DFT results

compound	space group	case	functional	remark	result
cubic TaMnCo2 (110) surface	Fm-3m	8.3 Å thick film	r²SCAN	-	DOS within ~0.2 eV of EF 0.621 states/eV per atom; spin polarisation near the Fermi level -11.80 %; max. atomic spin moment ms 3.894 μ_B
cubic HfIrCoIn (110) surface	F-43m	6.7 Å thick film	LDA	-	DOS within ~0.2 eV of EF 0.769 states/eV per atom; max. atomic spin moment ms 0.000 μ_B
Ti5Sn	-	(100) thin film, film thickness ~8 Å	HISS	-	DOS within ~0.2 eV of EF 0.472 states/eV per atom
tetragonal Au2GaSb (110) surface	I-42d	11.2 Å thick film	HISS	-	DOS within ~0.2 eV of EF 0.319 states/eV per atom
ScFeIrRh	F-43m	(110) surface, 4.4 Å film	PBEsol+SOC	-	DOS within ~0.2 eV of EF 1.031 states/eV per atom; max. atomic spin moment ms 2.781 μ_B; largest single-atom μ_orb (magnitude) 0.076 μ_B
tetragonal Rh4Pt5Zn (110) surface	P4/mmm	5.8 Å thick film	HSE	-	DOS within ~0.2 eV of EF 0.832 states/eV per atom
Mn2Zr2CGe2	I4/mmm	-	LDA	-	DOS within ~0.2 eV of EF 0.735 states/eV per atom; spin polarisation near the Fermi level -3.98 %; max. atomic spin moment ms 1.552 μ_B
rhombohedral Fe3Ni (0001) surface	R-3m	4.8 Å thick film	LDA	-	DOS within ~0.2 eV of EF 1.090 states/eV per atom; spin polarisation near the Fermi level -61.44 %; max. atomic spin moment ms 2.969 μ_B
YNi4ZnSn2	R-3m	(11-20) surface, 8.4 Å film	HSE	-	DOS within ~0.2 eV of EF 0.493 states/eV per atom
monoclinic Ta4CN (010) surface	C2/m	9.3 Å thick film	HSE	-	DOS within ~0.2 eV of EF 0.389 states/eV per atom
orthorhombic Fe2Pd6Au (010) surface	Fmmm	11.4 Å thick film	r²SCAN	-	DOS within ~0.2 eV of EF 0.638 states/eV per atom; spin polarisation near the Fermi level -55.91 %; max. atomic spin moment ms 3.492 μ_B
Ti2Nb2In	-	(010) thin film, thickness ≈ 11 Å, indices referred to the ordered cell, Al substituted for the outermost In	r²SCAN	doubtful: the cells may be in different spin or electronic states, so their differences needn't come from the stated change	DOS within ~0.2 eV of EF 0.848 states/eV per atom
KAgF5	-	(100) film, about 13 Å thick (on the ordered crystal's own axes)	vdW-DF3-opt1	-	DOS within ~0.2 eV of EF 0.072 states/eV per atom
tetragonal Ti3Mo2Pt (110) surface	P4/mmm	4.4 Å thick film	LDA	-	DOS within ~0.2 eV of EF 1.547 states/eV per atom
monoclinic vanadium tetraphosphide (001) surface	C2/m	14.6 Å thick film	r2SCAN-L	-	DOS within ~0.2 eV of EF 0.351 states/eV per atom
HfZr2C3	I4/mmm	(001) surface, 13.9 Å film	r²SCAN	-	DOS within ~0.2 eV of EF 0.121 states/eV per atom
rhombohedral SrCa8Pd6 (0001) surface	R-3	12.0 Å thick film	r²SCAN	-	DOS within ~0.2 eV of EF 0.468 states/eV per atom
Sc3Te4	C2/m	(110) surface, 3.9 Å film	LDA	-	DOS within ~0.2 eV of EF 1.172 states/eV per atom
monoclinic Nb3WMo6 (100) surface	P21/m	15.0 Å thick film	r2SCAN+SOC	-	DOS within ~0.2 eV of EF 0.657 states/eV per atom
tetragonal Mg3La4Ge	P4/mmm	-	HSE	-	DOS within ~0.2 eV of EF 0.732 states/eV per atom
La3RhSe2	-	(001) thin film, thickness ≈ 9 Å, indices referred to the ordered cell, Te substituted for the outermost Se	GGA-PBEsol	-	DOS within ~0.2 eV of EF 0.974 states/eV per atom
triclinic Au3GeSb (100) surface	P-1	8.5 Å thick film	HSE	-	DOS within ~0.2 eV of EF 0.279 states/eV per atom
trigonal Mg3RhAg2 (10-10) surface	P-3m1	7.8 Å thick film	r2SCAN+D3(BJ)-ATM	doubtful	DOS within ~0.2 eV of EF 0.353 states/eV per atom
AlSb	Cm	(010) surface, 6.4 Å film	r²SCAN	doubtful	DOS within ~0.2 eV of EF 0.230 states/eV per atom
Sn2Te3	R-3m	sheet, 1 layer	MS1	doubtful	DOS within ~0.2 eV of EF 0.491 states/eV per atom
tetragonal La2ScAg (110) surface	P4mm	10.0 Å thick film	HSE	-	DOS within ~0.2 eV of EF 0.953 states/eV per atom
Ti4FeNi	-	(110) thin film, approx. thickness 8 Å, Cr instead of the outermost Fe	r²SCAN	-	DOS within ~0.2 eV of EF 1.076 states/eV per atom
trigonal TaSeTe	P3m1	free-standing 2D crystal, 1 layer thick	r2SCAN+SOC	-	DOS within ~0.2 eV of EF 0.693 states/eV per atom
CsF2	-	(001) thin film, film thickness ~11 Å	GGA-PBEsol	doubtful: the average over energy may be far from the value at the Fermi level itself, and can even change the other way	DOS within ~0.2 eV of EF 0.957 states/eV per atom
tetragonal IrIn2 (101) surface	I4/mcm	10.7 Å thick film	r²SCAN	-	DOS within ~0.2 eV of EF 0.352 states/eV per atom
monoclinic CuIn3 (010) surface	P21/m	3.9 Å thick film	BEEF-vdW	doubtful	DOS within ~0.2 eV of EF 0.898 states/eV per atom
Ag2Cu	P4/nmm	(110) surface, 8.0 Å film	HSE	-	DOS within ~0.2 eV of EF 0.250 states/eV per atom